Simulation summary

With r2SCAN, we obtain for BiSc2NbO8 (Cmmm) a gap slope with pressure of 28.9 meV/GPa, a calculated gap slope with log volume of -5.18 eV, a calculated least direct gap slope with log volume of -5.18 eV and a hydrostatic bulk modulus of 180 GPa.